Simulation summary

r²SCAN+rVV10 predicts that an isolated Hf adatom on single-layer MoTe2 (remark: the adatom is metastable, as it's lower once it enters or rearranges the surface) has a d_min(adatom–Te) at the lowest-energy adsorption site of 2.75 angstrom, an adsorption height at the most stable site, measured from the clean surface's topmost atom of 1.78 angstrom, a q_Bader at the most stable adsorption site of 0.88 e and a magnitude of the Hirshfeld atomic spin population N↑ − N↓ of the adatom at the minimum-energy site of 1.99 μB.